{"formula": "α-quartz SiO2", "sg": "P3221", "case": "Al on Si's site next to B on Si's site, charge -1, C1 symmetry", "xc": "r2SCAN", "average B–O bond length over 3 bonds to the defect B [Å]": 1.446, "net spin magnetic moment [Bohr magnetons]": 1}
{"formula": "B1 MgO", "case": "fluorine-boron pair (F_O–B_Mg), q = +1, point group Cs", "xc": "HSE06 at r²SCAN's lattice", "average B–O bond length over 3 bonds to the defect B [Å]": 1.528, "length of the shortest F–Mg bond at the defect center [Å]": 1.998}